{"compound": "F/a-HfO2 at 6.7 F atoms nm⁻²", "system": "In atom (bonded to 3 C, and to O of the surface) of intact adsorbed InMe3, coverage 0.84 per nm²", "method": "r2SCAN+rVV10", "remark": "one small patch, and a learned potential made the glass; the surface is metastable, as it has a lower form", "shortest bond length In-C [Å]": 2.14, "longest bond length In-C [Å]": 2.26, "bond length In-O (to the surface) [Å]": 2.35, "height above the adsorbate-free surface's top heavy atom [Å]": -0.9}